First-principles data

Q: What does PBEsol give for Pd2CaP2 [I4/mmm, #139]?
A: The resistivity times mean free path, ρλ (along c) is 9.375 10⁻¹⁶ Ω m².

Q: What does r2SCAN give for ditantalum silicide (Ta2Si) [I4/mcm, #140] (at 16 GPa)?
A: The resistivity times mean free path, ρλ (along c) is 15.11 10⁻¹⁶ Ω m².

Q: What does PBEsol give for NiPdSi4 [P4/mmm, #123]?
A: The resistivity times mean free path, ρλ (along c) is 10.84 10⁻¹⁶ Ω m².

Q: What does r2SCAN give for NiAs-type nickel(II) sulfide?
A: The resistivity times mean free path, ρλ (along c) is 7.192 10⁻¹⁶ Ω m².